Calculated properties

Q: What does WC give for NbNiSi2 [P4/nmm]?
A: The average DOS within approximately ±0.2 eV of the Fermi level is 0.735 states/eV per atom and the maximum spin magnetic moment on a single atom is 0.025 μ_B.

Task: estimate the DFT (r2SCAN) result for the (11-20) surface plane of PtCuAl [P-3m1] (6.4 Å thick film).
Answer: E_vac − E_F 4.93 eV